Simulation summary

Calculations on rhombohedral CuNdO₃ (R-3c) with r²SCAN+U yield an enthalpy of formation of -2.2 eV atom⁻¹.
With r²SCAN, we obtain for triclinic Mo₄TiHf₁₂Sc₇N₂₄ (P1) an enthalpy of formation of -1.8 eV atom⁻¹.